Computed values

We ran GGA-PBEsol on K4GaI5 (potassium gallium iodide) (space group I4) (in the Rb4GaI5 lattice) and found that its lowest Γ-point phonon frequency excluding acoustic modes (imaginary reported as negative) is 27.60 1/cm, its average high-frequency dielectric constant is 3.287, its polarization-averaged long-wavelength refractive index is 1.813 and its Δn (ne − no) is -0.014.